First-principles data

When a Si atom (bonded to 3 C and N; one of 2 alike) of intact adsorbed SiMe3(NHSiMe3) on dried a-SiO$_{2}$ slab with a free OH coverage of 1.4 nm⁻² and strained Si exposed at the surface (areal coverage of 0.69 per square nanometer) is calculated with r2SCAN ΔSCF on r2SCAN+rVV10 geometries (remark: not checked against measurements; one small patch, and a learned potential made the glass; the surface is metastable, as it has a lower form), the core-level Si 2p3/2 binding-energy shift (relative to Si bonded to N and 3 C in gaseous SiMe3(NHSiMe3)) is 1.25 eV, the initial-state part of the Si 2p3/2 shift (relative to Si bonded to N and 3 C in gaseous SiMe3(NHSiMe3)) is 1.95 eV and the final-state (screening) part of the Si 2p3/2 shift (relative to Si bonded to N and 3 C in gaseous SiMe3(NHSiMe3)) is -0.70 eV.
We ran r2SCAN ΔSCF on r2SCAN+rVV10 geometries on a Si atom (in SiH3; bonded to 3 H, and to O of the surface) of reacted SiH4 (split into SiH3 (on Hf and O) and H (on Hf)) on HfO$_{2}$(001) (monoclinic, clean surface) (areal coverage of 0.95 per square nanometer) (remark: not checked against measurements; the surface is metastable, as it has a lower form; other products may be lower) and found that its core-level Si 2p3/2 binding-energy shift (relative to Si bonded to 4 H in gaseous SiH4) is 0.45 eV, its initial-state part of the Si 2p3/2 shift (relative to Si bonded to 4 H in gaseous SiH4) is 1.94 eV and its final-state (screening) part of the Si 2p3/2 shift (relative to Si bonded to 4 H in gaseous SiH4) is -1.49 eV.
When a Si atom (in C3H9Si; bonded to 3 C, and to O of the surface) of the adsorbed product of the step O-H* + SiMe3(NMe2) → O-SiMe3* + HNMe2 on a-Al$_{2}$O$_{3}$ (7.2 OH/nm²) (areal coverage of 0.90 per square nanometer) is calculated with HSE06 ΔSCF on r2SCAN+rVV10 geometries (remark: not checked against measurements; one small patch, and a learned potential made the glass; the surface is metastable, as it has a lower form; the product may have lower forms), the core-level Si 2p3/2 binding-energy shift (relative to Si bonded to N and 3 C in gaseous SiMe3(NMe2)) is -0.64 eV.
When a Si atom (in C3H9Si; bonded to 3 C, and to Ru of the surface) of the adsorbed product of the step SiMe3(NMe2) → SiMe3* + NMe2* on clean Ru(0001) surface (areal coverage of 0.99 per square nanometer) is calculated with PBEsol ΔSCF on r2SCAN+rVV10 geometries (remark: not checked against measurements; the product may have lower forms), the core-level Si 2p3/2 binding-energy shift (relative to Si bonded to N and 3 C in gaseous SiMe3(NMe2), after adding the adsorbate-free surface's work function) is -1.58 eV.